When BaSe₂ (C2/c, #15) is calculated with PBEsol, with HSE06's band energies, the magnitude of the Seebeck coefficient at an electron concentration of 10¹⁸ cm⁻³ in that model is 430 uV/K, the HSE06 electron DOS effective mass is 0.79 mₑ, the percentage of hole resistivity due to acoustic phonon scattering (rounded to the nearest 5%) is 5 %, the momentum scattering time of holes is 4 fs, the hole mobility μ_h along the most favorable axis, calculated with full matrix elements is 8 cm² V⁻¹ s⁻¹ and the thermopower magnitude at a hole density of 10¹⁸ cm⁻³ from the same model is 630 uV/K.
We ran PBEsol, with HSE06's band energies on HgMgO₂ (R3̄m, #166) (carriers: electrons) and found that its magnitude of the Seebeck coefficient at an electron concentration of 10¹⁸ cm⁻³ in that model is 530 uV/K and its HSE06 electron DOS effective mass is 1.99 mₑ.